With AM05, we obtain for the (100) surface of MgZnO2 (space group C2/m) (6.4 Å film) an E_vac − E_CBM of 2.7 eV.
With HSE06, we obtain for a (1 1 1) slab of cuprite-type silver oxide (film thickness 10.9 Å) an E_vac − E_CBM of 4.2 eV.
With r2SCAN, we obtain for a (0 1 0) slab of TaPb2YO6 (space group Amm2) (film thickness 9.3 Å) an E_vac − E_CBM of 3.4 eV.
Calculations on a (1 0 0) slab of tetragonal zirconia (film thickness 3.6 Å) with r2SCAN yield an E_vac − E_CBM of 2.4 eV. Experiment gives ZrO2 (phase not stated) an electron affinity of 2.07 eV.
With PBE+D3(BJ), we obtain for a 2D slab of ordered InSe0.5S0.5 (space group R3m) (4L) (remark: doubtful) an E_vac − E_CBM of 5.2 eV.
With LDA, we obtain for the (100) surface of HfO2 (space group P42/nmc) (9.0 Å film) an E_vac − E_CBM of 2.3 eV. In the lab, HfO2 (phase not stated) shows an electron affinity of 2.7 eV.
With revPBE+D3, we obtain for the (110) surface of antifluorite Na2S (space group Fm-3m) (9.3 Å film) an E_vac − E_CBM of 2.0 eV.
With LDA, we obtain for the (11-20) surface of wurtzite MgO (space group P63mc) (16.5 Å film) an E_vac − E_CBM of 2.9 eV. In the lab, MgO (Fm-3m) shows an electron affinity of 1 eV.
With PBEsol, we obtain for the (110) surface of Ge2N2O (space group Cmc21) (9.8 Å film) an E_vac − E_CBM of 4.6 eV.
Calculations on a (1 0 0) slab of ordered Cd0.5Hg0.5S (space group Pmn21) (film thickness 6.2 Å) with RPBE yield an E_vac − E_CBM of 4.0 eV.
Calculations on the (0001) surface of alpha-quartz GeO2 (space group P3121) (9.5 Å film) with PBE yield an E_vac − E_CBM of 4.6 eV.
Calculations on a sheet of Sb4Se3Te3 (space group Pm) (1 layer) with r2SCAN+D3(BJ) (remark: doubtful) yield an E_vac − E_CBM of 4.6 eV.
With PBEsol, we obtain for the (100) surface of Pb2SSe (space group P4/nmm) (4.3 Å film) an E_vac − E_CBM of 3.2 eV.
With PBEsol, we obtain for a (0001) slab of hexagonal diamond tin (space group P63/mmc) (7.6 Å thick hydrogen-passivated film) an E_vac − E_CBM of 4.4 eV.
Calculations on a (0001) slab of hexagonal lanthanum oxide (space group P-3m1) (film thickness 6.2 Å) with HSE06@PBE yield an E_vac − E_CBM of 1.4 eV. In the lab, La2O3 (P-3m1) shows an electron affinity of 1.9 eV.
Calculations on a (11-20) slab of AlInAsSb (space group R3m) (film thickness 6.6 Å) with PBEsol yield an E_vac − E_CBM of 4.6 eV.